Calculated properties

When the (010) facet of Ag4Se4Si (space group #8) (thickness t = 17.6 Å) is calculated with HSE, the calculated band gap is 0.70 eV.
When Pt at the In position (PtIn) in D019 InNi3 (sublattice concentration 1/6) is calculated with HSE (remark: doubtful), the net spin moment of the cell is 12.71 μB.
When Zr2PbC (space group P63/mmc) is calculated with GGA-PBEsol, the volume is 18.2 Å³ per atom.
We ran r²SCAN on the (11-20) facet of AlCu2Ni (space group #160) (thickness t = 6.5 Å) and found that its surface energy is 1.67 J/m².
When Ca at the Mg position (CaMg) in F6MgMnRb2 (space group #225) (sublattice concentration 1/4) is calculated with r²SCAN, the net spin moment of the cell is 20 μB and the largest spin moment on one atom is 4.458 μB.
When Ni2SbSn (space group #187) is calculated with GGA-PBEsol, the bulk modulus is 132 GPa.
We ran GGA-PBEsol on a slab cut parallel to the (10-11) plane of Co2Ni2Pt (~9 Å thick, indexed on the ordered crystal's axes) and found that its work function is 4.92 eV.
We ran SG4 on BCNb4 (space group #43) (remark: doubtful: it includes the strain energy of another functional's geometry) and found that its energy of formation is -0.44 eV per atom.
We ran PBEsol+D3(BJ) on neutral antisite Ga on the As sublattice (GaAs) (site 3 of 3) in As2GaIn3P2 (space group #115) (32-atom supercell, elemental reference states) (remark: doubtful: it includes the strain energy of another functional's geometry) and found that its defect formation energy is 1.73 eV.
We ran vdW-DF3-opt1 on the (010) facet of CdClO2Sb (space group #11) (thickness t = 6.0 Å) and found that its electron affinity is 3.65 eV.
We ran r²SCAN+SOC on the (110) surface of TiRh2Al3 (space group P4/mmm) (6.2 Å film) and found that its surface energy is 1.99 J/m².
We ran r²SCAN on a neutral native Ti interstitial (Ti_i) in AlCNbTi (space group #164) (32 atoms/cell) and found that its density of states within about 0.4 eV of the Fermi level is 0.416 states/eV per atom.
When a (010) film of KCNS (about 13 Å thick) is calculated with HSE06@PBE, the calculated smallest direct gap is 5.377 eV.
We ran BEEF-vdW on the (110) facet of NiRuSc2 (space group #123) (thickness t = 13.5 Å) (remark: doubtful: it includes the strain energy of another functional's geometry) and found that its surface energy is 1.78 J/m².
When GeMg2Sc (space group #123) is calculated with r²SCAN, the lattice constant a is 4.170 Å and the lattice constant c is 4.453 Å.
We ran r²SCAN+SOC on Sn at the Al position (SnAl) in Al3Nb4 (space group #65) (sublattice concentration 1/12) and found that its substitution energy is 1.12 eV.
We ran r²SCAN+rVV10 on the neutral O interstitial (O_i) in Ni5Pt3 (space group #65) (32 atoms/cell) and found that its density of states within about 0.4 eV of the Fermi level is 0.991 states/eV per atom, its spin polarisation near the Fermi level is -61.71 % and its largest spin moment on one atom is 1.053 μB.
When a 2D sheet of MoS3SeW (space group #8) (2 layers thick) is calculated with DFT-LDA, the calculated smallest direct gap is 1.215 eV.
When the (110) facet of Cl6Cs2FeLi (space group #225) (thickness t = 7.1 Å) is calculated with r²SCAN (remark: not the ground state), the net moment is 0.50 μB per atom.
We ran HSE on the (001) facet of MoNb2W8 (space group #12) (thickness t = 20.5 Å) (remark: doubtful: it includes the strain energy of another functional's geometry) and found that its surface energy is 3.95 J/m².
We ran GGA-PBEsol on a neutral Mg monovacancy (VMg) in CuMgSi (space group #157) (27 atoms/cell) and found that its density of states within about 0.4 eV of the Fermi level is 0.401 states/eV per atom.
When Mn substituting for Zn in Cd3ZnS3Te (space group P3m1) (1 in 4) is calculated with GW (G0W0 from r²SCAN), the calculated widest gap near the Fermi level is 0.569 eV and the calculated gap between filled and empty levels is 0.569 eV.
When the (100) facet of Co5FeNi2 (space group #139) (thickness t = 3.5 Å) is calculated with PBEsol+SOC, the density of states within about 0.2 eV of the Fermi level is 1.454 states/eV per atom, the largest spin moment on one atom is 2.894 μB and the largest orbital moment on one atom, in size is 0.102 μB.
We ran r²SCAN on a slab cut parallel to the (110) plane of MgPt2Y (ca. 7 Å thick, outermost magnesium exchanged for aluminum) (remark: doubtful) and found that its work function is 3.68 eV.
When Zn at the In position (ZnIn) in a sheet of indium(III) chloride (InCl3) (sublattice concentration 1/8) is calculated with r²SCAN, the work function is 8.32 eV.
When the (010) surface of SrZn2InGa (space group Imm2) (8.7 Å film) is calculated with MACE-MPA-0 (machine-learned potential), the surface energy is 0.67 J/m².
We ran HSE on a 2D sheet of PS3Zn and found that its electron affinity is 2.90 eV.
We ran GGA-PBEsol on Co3FeMo (space group #1) (remark: doubtful: it relaxed to a cell whose proportions differ from the given one's by over 8%) and found that its Poisson's ratio (Hill average) is 0.308, its longitudinal speed of sound in a polycrystal is 6.182 km/s, its transverse speed of sound in a polycrystal is 3.255 km/s and its elastic Debye temperature is 482.3 K.
When a neutral Cu-on-Zr antisite in ZrTiCu2Si4 (space group P4mm) (32-atom cell, from the pure elements) is calculated with PET-OMAD-S (machine-learned potential), the defect formation energy is 3.65 eV.
When Cl at the Br position (ClBr) in Br2Ca3Cu2O4 (space group #139) (Cl doping level: 10%) is calculated with rVV10, the density of states within about 0.4 eV of the Fermi level is 0.155 states/eV per atom.
When neutral antisite Ge on the Cu sublattice (GeCu) (4-fold site) in Cu3GaGe4Y2 (space group #115) (30 atoms/cell) is calculated with r²SCAN, the mean outward shift of the defect site's first shell of neighbours is 0.086 Å and the largest shift of a host atom is 0.124 Å.
When a neutral O interstitial in CoNi2Cu5 (space group Pm) (32-atom cell) is calculated with r²SCAN, the density of states within about 0.4 eV of the Fermi level is 0.638 states/eV per atom, the spin polarisation near the Fermi level is -50.31 %, the net spin moment of the cell is 11.66 μB and the largest spin moment on one atom is 2.015 μB.